Computed values

We ran PET-OMat-S (machine-learned potential) on monoclinic Ni6MoNb (P2_1/m, no. 11) (superlattice, 2/2 stacking) and found that its E_f is -0.20 eV/atom.